Computed values

α-Al2O3 in R-3c, no. 167, Al-site Hg (Hg_Al), total spin moment of 0 μB in the -1 charge state and 1 μB in the -2 charge state by HSE06 + one-dimensional multiphonon theory (remark: such values missed their lab check badly, and real capture can be far faster) => σn (direct multiphonon, 300 K, q = -1) 3.5e-16 cm², σn (direct multiphonon, 150 K, q = -1) 7.8e-17 cm², σn (direct multiphonon, 450 K, q = -1) 7.2e-16 cm², electron trapping coefficient at 300 K via direct multiphonon emission, trap charge state -1 prior to capture 6.6e-09 cm³/s, Ea of the electron capture cross section around 300 K, defect initially in charge state -1 0.05 eV